{"formula": "Cu diffusion along the Σ11 (113)[1-10] symmetric tilt grain boundary in fcc Al", "xc": "RPBE", "remark": "the same calculation in r2SCAN missed its lab check", "energy of the substitutional Cu above the most stable state of Cu there [eV]": 0.00, "energy of the pair of substitutional Cu and a vacancy on Al sites above the most stable state of Cu there [eV]": 0.59, "energy of the Cu interstitial or interstitialcy above the most stable state of Cu there [eV]": 0.34}
{"formula": "Cu diffusion along the coincidence interface of Ru(0001) with Si-terminated 3C-SiC(111)", "case": "matched at 4:3 surface cells, rotated by 30°, SiC strained by 1.4% and 1.4%", "xc": "RPBE", "remark": "the same calculation in r2SCAN missed its lab check; an idealized interface", "energy of the substitutional Cu above the most stable state of Cu there [eV]": 0.00, "energy of the pair of substitutional Cu and a vacancy on Ru sites above the most stable state of Cu there [eV]": 1.66}